Crystal & System & Functional & Remark & Result \\
\hline
α-cristobalite SiO$_{2}$(101) surface with a single-silanol density of 4.9 nm⁻² & reaction O-H* + SiMe3(NHSiMe3) → O-SiMe3* + SiMe3(NH2) (first ligand exchange), 1.63 nm² surface cell & ωB97M-V//r2SCAN+rVV10 & not checked against measurements & ΔE$_{ads}$ before reaction (negative if bound) -0.92 eV; overall reaction energy, from separated reactants to separated products -0.74 eV; ΔE$_{rxn}$ from the separated reactants to the separated products, at the most favourable site found -0.84 eV; reaction energy from separated reactants to adsorbed products, before desorption -1.30 eV; desorption energy of the gaseous product 0.57 eV \\
bare silicon (001) wafer surface, 2×1 reconstructed & reaction SiH3CH3(g) → SiH2CH3* + H* (dissociative adsorption) at neighbouring atoms of two dimers in one row (bare Si and bare Si), 2.36 nm² surface cell & RPBE//r2SCAN+rVV10 & not checked against measurements & ΔE$_{ads}$ before reaction (negative if bound) 0.08 eV \\
β-Si$_{3}$N$_{4}$ (0001) surface with NH$_{2}$ and NH densities of 6.0 and 6.0 nm⁻², respectively & reaction N-SiH2Cl* + N2H4 → N-SiH2(NHNH2)* + HCl (co-reactant's ligand exchange; following N-H* + SiH2Cl2 → N-SiH2Cl* + HCl; the grafted Si is bonded to one NH of the surface), 1.50 nm² surface cell & rev-vdW-DF2//r2SCAN+rVV10 & not checked against measurements & ΔE$_{ads}$ before reaction (negative if bound) -0.37 eV \\